DFT results

MnTlAsI$_{6}$(11$\bar{2}$0) surface in P312, trigonal, thickness t = 14.6 Å
functional: r2SCAN
CBM depth below vacuum: 4.18 eV

Ag$_{2}$Au$_{9}$Sr$_{3}$ in C2/m, monoclinic, Ni on the Au site (8-fold site), substituted fraction x = 1/18
functional: r2SCAN
energy of substitution: 0.84 eV

Rh$_{3}$MnHf$_{4}$ in P4/mmm, tetragonal
functional: r2SCAN
E$_{form}$: -0.71 eV/atom

IrMgNaH$_{6}$ in F$\bar{4}$3m, cubic, Au on the Mg site, substituted fraction x = 1/4
functional: B3PW91
calculated largest energy gap near the Fermi level: 3.382 eV
calculated electronic gap between occupied and empty levels: 0.000 eV
total magnetization of the cell: 1 μ_B
max. atomic spin moment m$_{s}$: 0.252 μ_B